DFT results

reaction Ru(EtCp)(dmpd)(g) + 14 (CH3)2NNH2(g) → Ru(s) + 14 CH3NCH2(g) + 14 HCN(g) + 24 H2(g), dmpd: 2,4-dimethylpentadienyl by CCSD(T) with measured sublimation enthalpies → Δ_rH(298 K) 17.40 eV